Compound  Case  Method  Remark  Result
H added to a Ga vacancy near the interface of amorphous HfO2 on amorphous InGa3Zn2O8  3.0 Å into the amorphous InGa3Zn2O8 from interface 1  HSE06 hybrid DFT  one site in one model; this method missed its lab check  one third of the trace of the 17O hyperfine tensor A, atom with the most spin, charge state -1 -49.4 MHz
regular Si atom (as a self-trapping site) near the interface of monoclinic HfO2(001) on amorphous SiO2  0.6 Å into the amorphous SiO2 from interface 1, at a site bonded to 4 O  HSE06 hybrid DFT  one site in one model; the carrier is trapped on other atoms nearby; this method missed its lab check  one third of the trace of the 17O hyperfine tensor A, atom with the most spin, charge state +1 -63.8 MHz
a Ga vacancy with added 3 H near the interface of amorphous SiO2 on amorphous InGaZnO4 (model 2)  2.4 Å into the amorphous InGaZnO4 from interface 1  HSE06 hybrid DFT  one site in one model; this method missed its lab check  one third of the trace of the 17O hyperfine tensor A, atom with the most spin, charge state +1 -70.1 MHz
singly coordinated O bonded to one Al near the a-Al2O3/monolayer WSe2 interface  1.2 Å into the amorphous Al2O3 from interface 2  HSE06+D3(BJ)  one site in one model; this method missed its lab check  one third of the trace of the 17O hyperfine tensor A, atom with the most spin, charge state 0 -47.1 MHz
oxygen interstitial near the heterointerface of an amorphous Al2O3 film on amorphous InGa3Zn2O8  2.9 Å into the amorphous Al2O3 from interface 2, bonded to 4 Al at charge +2, bonded to 3 Al at charge -2  HSE06 hybrid DFT  one site in one model; this method missed its lab check  one third of the trace of the 17O hyperfine tensor A, atom with the most spin, charge state +1 -49.1 MHz
In vacancy with one extra H atom near the interface between (001)-oriented bixbyite In2O3 and an amorphous Al2O3 overlayer  3.7 Å into the bixbyite In2O3 from interface 1  HSE06 hybrid DFT  one site in one model; this method missed its lab check  one third of the trace of the 17O hyperfine tensor A, atom with the most spin, charge state +2 -23.4 MHz
In_Al near the a-Al2O3/a-InGaZnO4 interface  0.2 Å into the amorphous InGaZnO4 from interface 1, at a site bonded to 5 O  HSE06 hybrid DFT  one site in one model; this method missed its lab check  one third of the trace of the 17O hyperfine tensor A, atom with the most spin, charge state +1 -59.9 MHz
oxygen interstitial near the heterointerface of an amorphous HfO2 film on amorphous In3GaZn2O8  2.8 Å into the amorphous HfO2 from interface 1, bonded to 3 Hf + 1 O at charge +2, bonded to 3 Hf at charge -2  HSE06 hybrid DFT  one site in one model; the defect moves or rebonds away from this site; a charge may be bound only by the small cell; this method missed its lab check  one third of the trace of the 17O hyperfine tensor A, atom with the most spin, charge state +1 -36.4 MHz
threefold-coordinated O with a dangling bond (bonded to three Hf) near the a-HfO2/monolayer-WS2 interface  1.5 Å into the amorphous HfO2 from interface 2  HSE06+D3(BJ)  one site in one model; this method missed its lab check  one third of the trace of the 17O hyperfine tensor A, atom with the most spin, charge state 0 -56.4 MHz
singly coordinated O bonded to one Si near the a-SiO2/monolayer MoS2 interface  0.5 Å into the amorphous SiO2 from interface 1  HSE06+D3(BJ)  one site in one model; this method missed its lab check  one third of the trace of the 17O hyperfine tensor A, atom with the most spin, charge state 0 -151.4 MHz
interstitial C near the interface of SiO2 on 4H-SiC(1-100)  0.2 Å into the 4H-SiC from interface 1, bonded to 1 C + 1 O at charge +2, bonded to 1 C + 1 O + 1 Si at charge -4  HSE06 hybrid DFT  one site in one model; its depth differs with its charge; this method missed its lab check  one third of the trace of the 17O hyperfine tensor A, atom with the most spin, charge state +1 -33.4 MHz
oxygen interstitial near the heterointerface of an amorphous HfO2 film on amorphous InGaZn4O7  1.2 Å into the amorphous HfO2 from interface 1, bonded to 2 O at charge +2, bonded to 2 Hf + 1 Zn at charge -2  HSE06 hybrid DFT  one site in one model; this method missed its lab check  one third of the trace of the 17O hyperfine tensor A, atom with the most spin, charge state +1 -57.7 MHz